Task: estimate the AM05 result for vanadium substituting for titanium in hexagonal Ti-Ir compound TiIr<sub>3</sub> [P6<sub>3</sub>/mmc] (1 out of 6) (remark: doubtful: it includes the strain energy of another functional's geometry).
Answer: substitution energy 0.61 eV

Q: What does HSE06 give for mercury substituting for gold (Hg<sub>Au</sub>) in tetragonal Mg-Au-Zn compound Mg<sub>3</sub>Au<sub>2</sub>Zn [P4/mmm] (1 out of 16)?
A: The substitution energy is 0.80 eV.